Calculated properties

compound; space group; case; observed; functional; remark; result
YWO4; Cmmm; under biaxial strain of -1% in the (001) plane; -; r2SCAN; -; "d_max from O to its first coordination shell 2.379 Å; strain perpendicular to the (001) plane 0.788 %"
V2O2IBr3; P1; -; -; r2SCAN+rVV10; -; E_f -1.73 eV atom⁻¹
Sr2AsCl; R-3m; under biaxial strain of +2% in the (0001) plane; -; r2SCANh; -; theoretical min. direct gap 2.238 eV
MgCdZnS3; R3m; [11-20] axis strained uniaxially by +1%; -; r2SCAN; without LO-TO splitting; highest Γ-point phonon frequency 363 1/cm
LaHI2; R3m; -; -; PBEsol+D3; doubtful; average electron effective mass 1.04 m_0
TaMoC2; P-6; -; -; PBEsol; -; "DOS near EF (about ±0.4 eV) 0.408 states/eV per atom; polycrystalline shear modulus in the Voigt-Reuss-Hill approximation 131.1 GPa; Hill-averaged Young's modulus 343.1 GPa; elastic stiffness c11 444.9 GPa; elastic stiffness c12 225.0 GPa; elastic stiffness c13 179.9 GPa"
ZnHgSe2; P3m1; -; -; SevenNet-l3i5+D3(BJ) (machine-learned potential); -; atomic volume 26.1 Å3/atom
NbFe4Pd; F-43m; -; -; OFR2; -; atomic volume 12.4 Å3/atom
Y3Rh2Ag; P4/mmm; -; -; PBEsol; -; "min. optical phonon freq. at Γ (imag. as negative) 60.90 1/cm; ρph(300 K) in the ab plane 13.70 μΩ cm; phonon-limited resistivity along the c axis at 300 K 16.57 μΩ cm; electron-phonon mass enhancement parameter λ 0.262; mean free path of electrons at 300 K 9.864 nm"
In2SbS; P4/mmm; -; -; TM; doubtful; average Fermi velocity 9.318 10⁵ m/s
Ge2N2O; Cmc2_1; [010] axis strained uniaxially by +1%; Ge2N2O (phase not stated): refractive index 1.8 (film, GeO2 layer nitrided by long ammonia anneal); PBEsol; -; "min. optical phonon freq. at Γ (imag. as negative) 136.6 1/cm; average electronic part of the relative permittivity 4.154; n∞ (orientational average) 2.038"
2H-germanium carbide; -; -; -; r2SCAN; -; bulk modulus B0 188 GPa